Calculated properties

ωB97M-V/SMD//B3LYP-D4 predicts that the fourth intermediate in the aqueous cleavage of the Ge-N bond of GeF3-NHGe(OH)3 (a cluster model of the oxidised surface of a nitride of Ge) by H3PO4 (3 further explicit waters, etchant at 1 mol/L, associative path; at this point: adduct) has a Ge(central)–N(leaving) Wiberg index of 0.49, a charge of the central Ge in Knizia's intrinsic atomic orbital scheme of 1.79 e and an IAO charge on the leaving N of -0.88 e.